Co2HfV (P4/mmm) by TPSS → DOS within ~0.4 eV of E_F 0.867 states/eV per atom, spin polarisation of the electronic states near the Fermi level 74.11 %, largest local spin magnetic moment μ_spin 1.114 μB
HfZrPd4 (Cmmm) by WC → DOS within ~0.4 eV of E_F 0.544 states/eV per atom
Nb2Rh2BiSb (P-4m2) by DFT (PBEsol) → DOS within ~0.4 eV of E_F 1.038 states/eV per atom, spin polarisation of the electronic states near the Fermi level 25.42 %, highest phonon frequency at q = 0 for the cell used in the calculation 219.0 cm⁻¹, largest local spin magnetic moment μ_spin 0.827 μB, mixing energy relative to NbRhSb and NbRhBi in the F-43m structure -3.593 meV/atom
Nb4TeSe (Imma) by r²SCAN+D3(BJ) → DOS within ~0.4 eV of E_F 0.560 states/eV per atom, highest phonon frequency at q = 0 for the cell used in the calculation 261.7 cm⁻¹, mixing energy relative to Nb2Se and Nb2Te in the P4/nmm structure 1.049 meV/atom
CuPb2As3 (Cc), +1.5% biaxial strain in the (010) plane by DFT (r2SCAN) → DOS within ~0.4 eV of E_F 0.233 states/eV per atom, strain energy E_s 3.826 meV/atom, mean in-plane stress σ_∥ (positive = tensile) 1.400 GPa
RuPd2Al3 (P4/mmm) by DFT (r2SCAN) → DOS within ~0.4 eV of E_F 0.282 states/eV per atom, highest phonon frequency at q = 0 for the cell used in the calculation 400.8 cm⁻¹
Zr2S (P-3m1) by HSE12s → DOS within ~0.4 eV of E_F 0.328 states/eV per atom
Rh5Co (P4/mmm) by optB86b-vdW → DOS within ~0.4 eV of E_F 1.407 states/eV per atom, largest local spin magnetic moment μ_spin 1.444 μB
Sn3Ge2Te10 (P-3m1) by DFT-LDA → DOS within ~0.4 eV of E_F 0.663 states/eV per atom
InPbTe (C2/m) by rVV10 → DOS within ~0.4 eV of E_F 0.308 states/eV per atom, highest phonon frequency at q = 0 for the cell used in the calculation 155.2 cm⁻¹
Mg4NiRh (P2/m) by OFR2 → DOS within ~0.4 eV of E_F 0.390 states/eV per atom, mixing energy relative to Mg2Rh and Mg2Ni in the I4/mmm structure -1.546 meV/atom
ScAuCu (P4/mmm) by HISS → DOS within ~0.4 eV of E_F 0.261 states/eV per atom
In5B2Sb7 (I-4m2) by DFT (PBEsol) → DOS within ~0.4 eV of E_F 0.171 states/eV per atom
CrSe2 (Pa-3) by TM → DOS within ~0.4 eV of E_F 0.363 states/eV per atom, spin polarisation of the electronic states near the Fermi level 11.46 %, largest local spin magnetic moment μ_spin 2.574 μB
TaS2 (Cm) by rVV10 → DOS within ~0.4 eV of E_F 0.652 states/eV per atom
Ta2ZrN3 (Ima2), on the lattice of Ta2NbN3 by optB88-vdW → DOS within ~0.4 eV of E_F 0.256 states/eV per atom